Computed values

compound, functional, remark, insulator density [g/cm³], insulator's optical permittivity
amorphous Sc₂O₃/4H-SiC heterojunction, r2SCAN, a learned potential made the glass, 3.46, 4.00